Computed values

Compound	Space group	Theory	Remark	Result
tetragonal Nb2PdSn	P4/mmm, #123	r²SCAN	elastically unstable	C11 185 GPa; C12 196 GPa; C13 133 GPa; C33 252 GPa; C44 79.5 GPa; C66 64.6 GPa
orthorhombic RbC6O2Br4	P2_12_12_1, #19	r²SCAN	-	C11 13.0 GPa; C12 6.9 GPa; C13 8.2 GPa; C22 9.3 GPa; C23 4.3 GPa; C33 26.7 GPa
tetragonal La2PdAgAs2O2	P-4m2, #115	r²SCAN	-	C11 154 GPa; C12 63.7 GPa; C13 64.3 GPa; C33 90.5 GPa; C44 34.7 GPa; C66 49.4 GPa
orthorhombic MoRhIr2	Ama2, #40	r²SCAN	-	C44 197 GPa; C55 154 GPa; C66 160 GPa
orthorhombic Y5Ir2In4	Pbam, #55	r²SCAN	-	C11 121 GPa; C12 44.6 GPa; C13 61.7 GPa; C22 139 GPa; C23 54.0 GPa; C33 111 GPa
orthorhombic Sr2Au3Al5	Ibam, #72	r²SCAN	-	C11 118 GPa; C12 62.8 GPa; C13 61.8 GPa; C22 105 GPa; C23 52.0 GPa; C33 112 GPa
monoclinic MgZn3S4	Pm, #6	r²SCAN	-	C44 28.5 GPa; C55 25.7 GPa; C66 25.3 GPa; C15 0.0 GPa; C25 0.3 GPa; C35 -0.3 GPa
Ba2MgGa2P4	C2/m	r²SCAN	-	C46 8.0 GPa
monoclinic YIn2GeTe4	P2/m, #10	r2SCAN+rVV10	-	C11 73.0 GPa; C12 24.6 GPa; C13 31.1 GPa; C22 72.3 GPa; C23 32.8 GPa; C33 67.4 GPa
monoclinic samarium calcium oxyborate (Ca4SmO(BO3)3)	Cm, #8	r²SCAN	-	C46 0.7 GPa
monoclinic LiGaBr3	P2_1/m, #11	r2SCAN+rVV10	-	C44 12.3 GPa; C55 8.7 GPa; C66 11.9 GPa; C15 0.4 GPa; C25 1.4 GPa; C35 1.6 GPa
Li2Ba3V2O7Cl4	C2/m	r²SCAN	-	C44 11.7 GPa; C55 25.8 GPa; C66 26.8 GPa; C15 2.8 GPa; C25 0.4 GPa; C35 1.8 GPa
monoclinic 2,4,6-trichloro-1,3,5-triazine (C3N3Cl3)	C2/c, #15	r2SCAN+rVV10	-	C11 39.4 GPa; C12 9.2 GPa; C13 5.2 GPa; C22 41.3 GPa; C23 1.1 GPa; C33 19.5 GPa
orthorhombic Ca4Cu3Zn	Pmm2, #25	r²SCAN	-	C11 49.7 GPa; C12 28.9 GPa; C13 31.9 GPa; C22 66.6 GPa; C23 30.7 GPa; C33 45.7 GPa
Ni2PtGe	I4/mcm	r²SCAN	-	C11 319 GPa; C12 155 GPa; C13 168 GPa; C33 264 GPa; C44 98.5 GPa; C66 42.4 GPa
tetragonal Gd2ReO5	P4/n, #85	r²SCAN	-	C11 265 GPa; C12 126 GPa; C13 87.7 GPa; C33 197 GPa; C44 66.6 GPa; C66 62.8 GPa
Sr2CoSnO6	P4/mmm	r2SCAN+U	-	C11 299 GPa; C12 81.9 GPa; C13 93.9 GPa; C33 313 GPa; C44 87.7 GPa; C66 89.4 GPa
tetragonal LaCu2GeP	P4/nmm, #129	r²SCAN	-	C11 178 GPa; C12 67.3 GPa; C13 77.3 GPa; C33 179 GPa; C44 64.1 GPa; C66 55.6 GPa
hexagonal La2Pt3Ga6	P-62m, #189	r²SCAN	-	C11 145 GPa; C12 92.0 GPa; C13 79.4 GPa; C33 129 GPa; C44 25.9 GPa
orthorhombic La2Ga3Si	Pmm2, #25	r²SCAN	-	C44 63.8 GPa; C55 70.3 GPa; C66 64.9 GPa
tetragonal Cd4BeTe5	I-4, #82	r2SCAN+rVV10	-	C16 6.2 GPa
Y3GaN	Pm-3m	r²SCAN	-	C11 202 GPa; C12 41.1 GPa; C44 65.9 GPa
monoclinic YSc2HfP4	P2/m, #10	r²SCAN	-	C46 20.8 GPa
orthorhombic La3CuO6	Cmc2_1, #36	r²SCAN	-	C11 180 GPa; C12 71.9 GPa; C13 83.5 GPa; C22 174 GPa; C23 83.7 GPa; C33 222 GPa